DFT results

ZrCuGa [P-6m2]
functional: DFT-HSE06
density of states N(E) averaged over approximately E_F ± 0.4 eV: 0.314 states/eV per atom

YCuAs2 [I4/mmm], (100) surface, 7.7 Å film
functional: GAM
remark: doubtful: it includes the strain energy of another functional's geometry
surface energy per unit area: 0.8 J/m2